DFT results

Compound  Space group  Theory  a-axis lattice constant [Å]  Cell parameter along the c axis [Å]
trigonal Ti3Ta4NbC4  P3m1  r2SCAN  3.092  19.73